First-principles data

With r²SCAN, we obtain for Nb4C3O2 in R-3m, no. 166 a V/N of 12 A^3/atom.
Calculations on ZnTcO3 in R3c, no. 161 with r²SCAN yield a V/N of 11 A^3/atom.
Calculations on Bi4Ti3O12 in Aea2 with Meep, on r2SCAN with the gap of HSE06 yield an efficiency η of a metalens zone (λ = 633 nm) of 53 %.
Calculations on BaSrZn4P4 in P-3m1 with r2SCANh yield a V/N of 21 A^3/atom.
With r2SCAN+U, we obtain for BeMo2O4 in Ima2 a magnetic moment of 0.0 Bohr magnetons per atom.
With DD-RSH-CAM with spin-orbit coupling, we obtain for Hg2Zn3S5 in C2, no. 5 an offset of the lowest direct gap above the band gap calculated with DD-RSH-CAM of 0.00 eV.
Calculations on the (22-1) surface plane of beta-ZrMo2O8 with r²SCAN (remark: perhaps lowered by a distortion) yield a γ_surf of 0.6 J/m2.
With r²SCAN, we obtain for MgPd4Al3 in I4/mmm, no. 139 a shear elastic modulus of 54 GPa and an elastic modulus (E) of 145 GPa.
With r2SCAN+U, we obtain for SnV4O9 in P4/n, no. 85 a magnetic moment of 0.0 Bohr magnetons per atom.
Calculations on NaAgZnSiS4 in Pc, no. 7 with r2SCAN+rVV10 yield a formation energy from the elements of -0.9 eV/atom.
Calculations on HfSiTe in I4/mmm, no. 139 with r2SCAN+D4 yield a bulk modulus K of 49 GPa.
With r²SCAN, we obtain for Cu3VO4 in I-42m, no. 121 (element: O, hole: whole) an energy separation from the first inflection point to the first maximum of 0.5 eV.
Calculations on Ir4Ga8Si in Cmce, no. 64 with HSE06 yield a computed lowest direct bandgap of 0.77 eV.
Calculations on BaSr3Mn4O12 in P-3m1, no. 164 with r2SCAN+U yield a site magnetic moment (max.) of 2.53 Bohr magnetons, a μ_0M_s of 0.00 T and a ferromagnetic stabilization energy relative to the lowest competing magnetic order of -66 meV per magnetic atom.
With r2SCAN+rVV10, we obtain for the (01-12) surface plane of rhombohedral GeSe in R3m, no. 160 a γ_surf of 0.4 J/m2.
Calculations on Tl4TiSnO6 in P21/c, no. 14 with r2SCAN+U yield a V/N of 17 A^3/atom.
With r²SCAN, we obtain for Al3Ti4Ta2NbO20 in Pnc2, no. 30 a magnetic moment of 0.0 Bohr magnetons per atom.
With r²SCAN, we obtain for SrCo2Al9 in I41/amd, no. 141 a magnetic moment of 0.0 Bohr magnetons per atom.
With r²SCAN, we obtain for the (001) surface plane of Nb3GaC in Cmcm, no. 63 a γ_surf of 2.6 J/m2.
Calculations on Nd4Cd15S21 in P31m, no. 157 with r2SCAN with the gap of HSE06, with independent particles yield a k (film, λ = 193 nm) of 1.27 and a n_film(193 nm) of 2.34.
Calculations on Ir3SbTe2 in P-3m1, no. 164 with r2SCAN+D4 yield a formation energy from the elements of 0.2 eV/atom.
Calculations on the (0001) surface of MgSiTe3 in R-3 with r2SCAN+rVV10 yield a WF of 5.8 eV.
Calculations on NaLi3Cu2Sn2 in P3m1 with r²SCAN yield a magnetic moment of 0.0 Bohr magnetons per atom.
With HSE06, with a core hole and no reference, we obtain for hexagonal BaAl2O4 in P63, no. 173 (element: O) a mean E_B(O 1s) from core-hole HSE06 of 526.75 eV.